Computed values

## DyNaTe₂ in #166
r²SCAN+rVV10 results
density: 5.92 g/cm³
energy above competing phases: -108 meV/atom

## AlBr₃La₂Nd in #123
r²SCAN+rVV10 results
density: 5.05 g/cm³
energy above competing phases: 10 meV/atom
states at Fermi level: 0.21 per eV per atom

## LiGaSe₂ (LGSe) in #10
r²SCAN+rVV10 results
density: 4.14 g/cm³
energy above competing phases: 97 meV/atom
cohesive energy: 3.45 eV/atom
expt.: LiGaSe2 (Pna21): density 4.24 g/cm³ (single crystal, calculated from X-ray cell)

## Sb2SeBr4 in P1
r²SCAN+rVV10 results
density: 4.77 g/cm³
energy above competing phases: 25 meV/atom
cohesive energy: 2.58 eV/atom

## RbSeTe₂ in #160
r²SCAN+rVV10 results
density: 4.95 g/cm³
energy above competing phases: 240 meV/atom
cohesive energy: 2.52 eV/atom
states at Fermi level: 0.67 per eV per atom

## I₉Re₂W in #11
r²SCAN+rVV10 results
density: 6.51 g/cm³
energy above competing phases: 16 meV/atom
cohesive energy: 3.21 eV/atom

## Ba7Cu4PdIr4O24 in Cmm2
r²SCAN+U results
density: 7.57 g/cm³
energy above competing phases: 81 meV/atom

## CoGe₂ (cobalt digermanide) in #64
DFT-r2SCAN results
density: 8.00 g/cm³
energy above competing phases: 60 meV/atom
cohesive energy: 4.17 eV/atom
states at Fermi level: 0.33 per eV per atom
expt.: CoGe2 (face-centered orthorhombic): density 7.5 g/cm³